First-principles data

hafnium zirconate in Pc, monoclinic, fluorine–hydrogen complex (F_O–H_i), an ordered alloy, in its lowest form at each charge; HSE06 (remark: not checked against measurements); transition level above valence band (0/-2): 5.09 eV; pressure coefficient of the transition level's height above the valence band (0/-2): 13 meV/GPa; pressure coefficient of the transition level's depth below the conduction band (0/-2): -2 meV/GPa